{"compound": "Th7Ir3", "space_group": "P63mc", "method": "r2SCAN meta-GGA", "magnetic moment [μB/atom]": 0.0}
{"compound": "Mn2SbO6", "space_group": "P42/mnm", "method": "r2SCAN+rVV10", "magnetic moment [μB/atom]": 0.8}
{"compound": "Ba2PdO2I2", "space_group": "I4/mmm", "method": "r2SCAN+rVV10", "magnetic moment [μB/atom]": 0.0}
{"compound": "Mg2CoMn3O6", "space_group": "C2/m", "method": "r2SCAN+U", "magnetic moment [μB/atom]": 0.0}
{"compound": "NbSe2Br2", "space_group": "P-1", "method": "r2SCAN+D4", "magnetic moment [μB/atom]": 0.0}
{"compound": "mullite-type Bi2Fe2Al2O9", "method": "r2SCAN+U", "magnetic moment [μB/atom]": 0.0}
{"compound": "PbHgInF7", "space_group": "Cm", "method": "HSE06 hybrid DFT", "magnetic moment [μB/atom]": 0.0}
{"compound": "NiThO3", "space_group": "Pm-3m", "method": "r2SCAN+U", "magnetic moment [μB/atom]": 0.0}
{"compound": "NaMoSi2O6", "space_group": "P-1", "method": "r2SCAN meta-GGA", "magnetic moment [μB/atom]": 0.0}
{"compound": "Na2TeI6", "space_group": "P-31m", "method": "r2SCAN+rVV10", "magnetic moment [μB/atom]": 0.0}
{"compound": "RhIr3Ge2Si2", "space_group": "Pm", "method": "r2SCAN meta-GGA", "magnetic moment [μB/atom]": 0.0}
{"compound": "Ta5RhB4", "space_group": "P4/mnc", "method": "DFT (PBE)", "magnetic moment [μB/atom]": 0.0}
{"compound": "shandite Ni3Pb2S2", "method": "DFT (PBE)", "magnetic moment [μB/atom]": 0.0}
{"compound": "CoNi2H2", "space_group": "P-3m1", "method": "r2SCAN meta-GGA", "magnetic moment [μB/atom]": 0.4}
{"compound": "Sc3BBi", "space_group": "Pm-3m", "method": "DFT (PBE)", "magnetic moment [μB/atom]": 0.0}
{"compound": "FeAlF6", "space_group": "Fm-3m", "method": "r2SCAN+U", "magnetic moment [μB/atom]": 0.0}